compound	space group	method	result
La(OH)Se	P21/m, No. 11	r²SCAN	V/N 20 A^3/atom
BiAsN	C2/m, No. 12	r²SCAN+rVV10	closest N–N contact distance 1.10 Å; closest Bi–As contact distance 2.73 Å
La4IrSn2	C2/m, No. 12	r²SCAN	number of 5d electrons per lanthanum atom in filled states 2.1; occupied La 5d band center relative to the Fermi level -1.91 eV; number of 4f electrons per lanthanum atom in filled states 0.2; occupied La 4f band center relative to the Fermi level -1.72 eV; number of 5d electrons per iridium atom in filled states 7.9; occupied Ir 5d band center relative to the Fermi level -2.81 eV
C4H18Cl6Hg3N2O2S2	P-1	r²SCAN+rVV10	electron effective mass along an axis tilted 25 degrees from [110] 0.92 m0; electron effective mass along an axis tilted 27 degrees from [011] 1.2 m0; electron effective mass along an axis tilted 13 degrees from [101] 2.5 m0